First-principles data

[DFT (r2SCAN)] YRu2GeC (space group Cmcm): DOS within ~0.4 eV of E_F = 0.565 states/eV per atom
[r2SCAN+SOC] GaSr4Zn3 (space group Pmm2), neutral vacant Sr site (VSr) (next to 4 Ga and 3 Zn), 32-atom cell: DOS within ~0.4 eV of E_F = 0.751 states/eV per atom
[DFT-LDA] Au2Ga2ScY (space group P-3m1), (11-20) slab, 8.8 Å film: DOS within ~0.2 eV of E_F = 0.650 states/eV per atom
[DFT (r2SCAN)] Zr2Al3, (110) film, about 9 Å thick ({210} on the underlying cubic axes), with Zn for the outermost Al: DOS within ~0.2 eV of E_F = 0.710 states/eV per atom
[r2SCAN+rVV10] ScBi4SbTe9 (space group Cm): m_e* = 0.26 m_0
[HSE03] FeIr2Rh (space group I4/mmm), (100) slab, 7.6 Å film: theoretical energy band gap = 0.00 eV
[DFT (PBEsol)] Nb2PdZr2 (space group I4/mmm), neutral vacant Pd site (VPd), 25-atom cell, from the pure elements: formation enthalpy = 2.45 eV
[rVV10] InSe3Y (space group P3m1), 2D sheet, 1 layer (remark: doubtful): ionization energy = 6.74 eV